At the HSE06 hybrid DFT level, a neutral Ni self-interstitial (Niᵢ) in Ga₇Ni₃ (space group Im-3m) (40-atom supercell, Ga-rich conditions) (remark: doubtful: it includes the strain energy of another functional's geometry) shows a ΔEf of 1.6 eV.
At the rev-vdW-DF2 level, a neutral In vacancy defect (v_In) (site 4 of 4) in ordered InSe₀.₇₅S₀.₂₅ (space group P3m1) (32-atom supercell, referenced to the pure elements) shows a ΔEf of 2.6 eV.
At the PET-OMat-S (machine-learned potential) level, a neutral vanadium antisite on the Pd site (site 1 of 4) in Pd₉VHf₂ (space group P4/mmm) (24-atom supercell, referenced to the pure elements) shows a ΔEf of 0.8 eV.
At the PET-OMAD-S (machine-learned potential) level, a neutral Ir antisite on the Pt site (Ir_Pt) (site 2 of 2) in Pt₅IrLa₈ (space group I-4) (28-atom supercell, referenced to the pure elements) shows a ΔEf of 0.7 eV.
At the OFR2 level, a neutral N vacancy defect (v_N) in InHf₆N (space group R-3) (32-atom supercell, referenced to the pure elements) (remark: doubtful: it includes the strain energy of another functional's geometry) shows a ΔEf of 4.2 eV.
According to BEEF-vdW, a neutral S vacancy defect (v_S) in TaTl₃S₃Se (space group R3m) (32-atom supercell, referenced to the pure elements) (remark: doubtful: it includes the strain energy of another functional's geometry) has a ΔEf of 3.9 eV.
At the r2SCAN+SOC level, a neutral Ir-on-Pt antisite in LaIr3Pt2 (space group P6/mmm) (36-atom cell, from the pure elements) (remark: doubtful: it includes the strain energy of another functional's geometry) shows a ΔEf of 0.7 eV.
According to GGA-PBEsol, a neutral Bi antisite on the Sn site (Bi_Sn) in BiSn₂In₉ (space group P4/mmm) (24-atom supercell, referenced to the pure elements) has a ΔEf of 0.1 eV.
At the HSE06 hybrid DFT level, a neutral Ga antisite on the Zn site (Ga_Zn) in ordered Mg₀.₇₅Zn₀.₂₅Ga (space group P-1) (32-atom supercell, referenced to the pure elements) (remark: doubtful: it includes the strain energy of another functional's geometry) shows a ΔEf of -0.1 eV.
At the PET-OMat-S+D3(BJ) (machine-learned potential) level, a neutral Te vacancy (site 6 of 8) in BeCd2Zn5Te8 (space group R3m) (48-atom cell, from the pure elements) shows a ΔEf of 3.4 eV.
At the optB88-vdW level, a neutral Sc vacancy defect (v_Sc) (next to 5 Ag, 3 Ir and 6 Sc) in Ag₃IrSc₄ (space group R-3m) (32-atom supercell, referenced to the pure elements) (remark: doubtful: it includes the strain energy of another functional's geometry) shows a ΔEf of 2.4 eV.
According to r2SCAN+D3(BJ), a neutral Ag antisite on the Pd site (Ag_Pd) (12-fold site) in Ag₂Pd₅Te (space group I4mm) (32-atom supercell, referenced to the pure elements) has a ΔEf of 0.4 eV.
According to SevenNet-l3i5 (machine-learned potential), a neutral F vacancy defect (v_F) in OsRb₂F₂Cl₄ (space group C2/m) (36-atom supercell, referenced to the pure elements) has a ΔEf of 3.8 eV.
At the HSE06 hybrid DFT level, a neutral Te-on-Se antisite in K2Sb2SeTe3 (space group P1) (32-atom cell, from the pure elements) (remark: doubtful: it includes the strain energy of another functional's geometry) shows a ΔEf of 0.5 eV.
According to r2SCAN meta-GGA, a neutral Fe vacancy defect (v_Fe) (site 3 of 3) in PdFe₃Ti₄ (space group P4/mmm) (32-atom supercell, referenced to the pure elements) (remark: doubtful) has a ΔEf of 1.4 eV.
According to GGA-PBEsol, a neutral In-on-Sb antisite (site 2 of 2) in In4AsSb3 (space group P-1) (32-atom cell, from the pure elements) has a ΔEf of -0.1 eV.
At the HSE06 hybrid DFT level, a neutral Rh antisite on the Sc site (Rh_Sc) (site 1 of 2) in GaZnRh₄Sc₂ (space group P4/mmm) (32-atom supercell, referenced to the pure elements) (remark: doubtful: it includes the strain energy of another functional's geometry) shows a ΔEf of 3.2 eV.
According to MACE-MPA-0 (machine-learned potential), a neutral Ga vacancy defect (v_Ga) in GaCu₂NiSc₄ (space group R-3m) (32-atom supercell, referenced to the pure elements) has a ΔEf of 2.0 eV.
At the MS-PBEl level, a neutral O self-interstitial (Oᵢ) in beta-MnO₂ (24-atom supercell, Mn-rich conditions) (remark: doubtful: it includes the strain energy of another functional's geometry) shows a ΔEf of 8.7 eV.
At the r2SCAN+D3(BJ) level, a neutral Hf vacancy defect (v_Hf) (9-fold site) in MoTaHf₂Si₂ (space group Pmn2₁) (24-atom supercell, referenced to the pure elements) shows a ΔEf of 5.4 eV.
At the HSE06 hybrid DFT level, a neutral Pd vacancy in YAgPd6O8 (space group Pm-3) (32-atom cell, from the pure elements) (remark: doubtful: it includes the strain energy of another functional's geometry) shows a ΔEf of 2.3 eV.
According to HSE06 hybrid DFT, a neutral Au antisite on the Ga site (Au_Ga) (site 2 of 3) in Ga₃AuCa₄ (space group Pmm2) (32-atom supercell, referenced to the pure elements) (remark: doubtful: it includes the strain energy of another functional's geometry) has a ΔEf of -0.3 eV.
At the PET-OMAD-S (machine-learned potential) level, a neutral Se vacancy defect (v_Se) (next to 4 Zn) in Zn₃Hg₃Se₂Te₄ (space group Pmm2) (24-atom supercell, referenced to the pure elements) shows a ΔEf of 3.1 eV.
According to MACE-MPA-0 (machine-learned potential), a neutral C antisite on the N site (C_N) (site 1 of 2) in Al₂Zr₈C₃N₃ (space group P-3m1) (48-atom supercell, referenced to the pure elements) has a ΔEf of 1.2 eV.
According to vdW-DF3-opt2, a neutral N self-interstitial (Nᵢ) in InHf₂N (space group R3m) (28-atom supercell, referenced to the pure elements) (remark: doubtful: it includes the strain energy of another functional's geometry) has a ΔEf of -0.1 eV.
At the r2SCAN meta-GGA level, a neutral O vacancy defect (v_O) (site 4 of 4) in CuRb₄Si₂O₇ (space group P-1) (28-atom supercell, referenced to the pure elements) shows a ΔEf of 5.0 eV.
According to r2SCAN meta-GGA, a neutral B interstitial in CoAl3 (space group Cmcm) (24-atom cell, Al-rich) has a ΔEf of 2.4 eV.
At the GGA-PBEsol level, a neutral Ta vacancy defect (v_Ta) (site 1 of 3) in Mo₆WTa₅ (space group Immm) (24-atom supercell, referenced to the pure elements) shows a ΔEf of 4.8 eV.
According to HSE06 hybrid DFT, a neutral Sc antisite on the In site (Sc_In) (site 1 of 2) in In₂Sc₃YN₆ (space group P3m1) (48-atom supercell, referenced to the pure elements) (remark: doubtful: it includes the strain energy of another functional's geometry) has a ΔEf of -4.5 eV.
According to r2SCAN+SOC, a neutral C vacancy defect (v_C) (next to 6 Nb) in Nb₂WTi₂C₅ (space group R3m) (40-atom supercell, referenced to the pure elements) (remark: doubtful: it includes the strain energy of another functional's geometry) has a ΔEf of 0.4 eV.
According to r2SCAN+SOC, a neutral Pt antisite on the vanadium site (Pt_V) in PtCoRuV (space group Pmmm) (32-atom supercell, referenced to the pure elements) (remark: doubtful: it includes the strain energy of another functional's geometry) has a ΔEf of 2.1 eV.
At the MACE-MPA-0 (machine-learned potential) level, a neutral S antisite on the Sn site (S_Sn) in SnAg₂CaS₄ (space group I-42m) (32-atom supercell, referenced to the pure elements) shows a ΔEf of 3.2 eV.